Computed values

Formula & Symmetry & Method & Result & measured \\
\hline
Ca3UO6 & R-3 & r2SCAN shifted to the HSE06 gap + spin-orbit coupling & static refractive index n(0) 1.87; high-frequency dielectric constant 3.48; refractive index at a wavelength of 589 nm 1.90; birefringence in the long-wavelength limit 0.016; birefringence Δn at 589 nm 0.018; Abbe number 34 & - \\
3c-Fe7Se8 & - & r2SCAN shifted to the HSE06 gap & static refractive index n(0) 4.14; high-frequency dielectric constant 17.1; refractive index at a wavelength of 589 nm 4.09; birefringence in the long-wavelength limit 0.253; birefringence Δn at 589 nm 0.183; energy at which direct absorption first reaches 1 per micrometre 1.23 eV & - \\
Sr2Al(CO3)F5 & P21/c & r2SCAN shifted to the HSE06 gap & static refractive index n(0) 1.51; high-frequency dielectric constant 2.29; refractive index at a wavelength of 589 nm 1.52; birefringence in the long-wavelength limit 0.074; birefringence Δn at 589 nm 0.077; Abbe number 88 & refractive index 1.527 (stenonite, monoclinic, at 589 nm, single value) \\
NaAgRuCl6 & P-31c & r2SCAN shifted to the HSE06 gap & static refractive index n(0) 2.29; high-frequency dielectric constant 5.24; refractive index at a wavelength of 589 nm 2.40; birefringence in the long-wavelength limit 0.109; birefringence Δn at 589 nm 0.629; energy at which direct absorption first reaches 1 per micrometre 1.46 eV & - \\
InSb3Te6 & P21/m & r2SCAN+rVV10 shifted to the HSE06 gap & static refractive index n(0) 4.84; high-frequency dielectric constant 23.4; refractive index at a wavelength of 589 nm 5.13; birefringence in the long-wavelength limit 0.873; birefringence Δn at 589 nm 0.781; energy at which direct absorption first reaches 1 per micrometre 0.69 eV & - \\
Lu2CBr2 & R-3m & r2SCAN+rVV10 shifted to the HSE06 gap & static refractive index n(0) 2.61; high-frequency dielectric constant 6.83; refractive index at a wavelength of 589 nm 2.82; birefringence in the long-wavelength limit 0.283; birefringence Δn at 589 nm 0.259; energy at which direct absorption first reaches 1 per micrometre 1.82 eV & - \\
CsNaRu2O8 & C2/m & r2SCAN shifted to the HSE06 gap & static refractive index n(0) 1.94; high-frequency dielectric constant 3.75; refractive index at a wavelength of 589 nm 1.95; birefringence in the long-wavelength limit 0.102; birefringence Δn at 589 nm 0.073; energy at which direct absorption first reaches 1 per micrometre 1.59 eV & - \\
C6H6CuN2O4 & C2/c & r2SCAN+rVV10 shifted to the HSE06 gap & static refractive index n(0) 1.73; high-frequency dielectric constant 2.99; refractive index at a wavelength of 589 nm 1.76; birefringence in the long-wavelength limit 0.169; birefringence Δn at 589 nm 0.179; Abbe number 29 & - \\
Na5PuO4 & C2/m & r2SCAN shifted to the HSE06 gap & static refractive index n(0) 2.59; high-frequency dielectric constant 6.73; refractive index at a wavelength of 589 nm 1.28; birefringence in the long-wavelength limit 1.030; birefringence Δn at 589 nm 0.701; energy at which direct absorption first reaches 1 per micrometre 0.71 eV & - \\
CsMg4SbP2 & P4/mmm & r2SCAN+rVV10 shifted to the HSE06 gap & static refractive index n(0) 2.64; high-frequency dielectric constant 6.96; refractive index at a wavelength of 589 nm 2.93; birefringence in the long-wavelength limit 0.002; birefringence Δn at 589 nm 0.021; energy at which direct absorption first reaches 1 per micrometre 2.10 eV & - \\
C13H11F6N4P & P21/m & r2SCAN+rVV10 shifted to the HSE06 gap & static refractive index n(0) 1.73; high-frequency dielectric constant 2.98; refractive index at a wavelength of 589 nm 1.77; birefringence in the long-wavelength limit 0.415; birefringence Δn at 589 nm 0.478; Abbe number 21 & - \\
LiPuCl5 & C2/c & r2SCAN+rVV10 shifted to the HSE06 gap & static refractive index n(0) 1.80; high-frequency dielectric constant 3.23; refractive index at a wavelength of 589 nm 1.86; birefringence in the long-wavelength limit 0.068; birefringence Δn at 589 nm 0.082; energy at which direct absorption first reaches 1 per micrometre 2.70 eV & - \\
cubic SnO2 & Pa-3 & r2SCAN shifted to the HSE06 gap & static refractive index n(0) 2.07; high-frequency dielectric constant 4.28; refractive index at a wavelength of 589 nm 2.14; energy at which direct absorption first reaches 1 per micrometre 2.69 eV; calculated E_onset − Eg 0.12 eV; energy at which direct absorption first reaches 10 per micrometre 4.73 eV & SnO2 (rutile, P42/mnm): refractive index 2 (approximate), electronic permittivity 3.9 \\
MgMn2(PO4)2 & P-1 & r2SCAN+U shifted to the HSE06 gap & static refractive index n(0) 1.65; high-frequency dielectric constant 2.72; refractive index at a wavelength of 589 nm 1.66; birefringence in the long-wavelength limit 0.013; birefringence Δn at 589 nm 0.014; Abbe number 65 & - \\
PrOBr & P4/nmm & r2SCAN shifted to the HSE06 gap & static refractive index n(0) 2.04; high-frequency dielectric constant 4.15; refractive index at a wavelength of 589 nm 2.08; birefringence in the long-wavelength limit 0.065; birefringence Δn at 589 nm 0.068; Abbe number 35 & - \\
TlP2IO8 & C2/m & r2SCAN shifted to the HSE06 gap + spin-orbit coupling & static refractive index n(0) 2.00; high-frequency dielectric constant 4.02; refractive index at a wavelength of 589 nm 2.10; birefringence in the long-wavelength limit 0.121; birefringence Δn at 589 nm 0.160; Abbe number 12 & - \\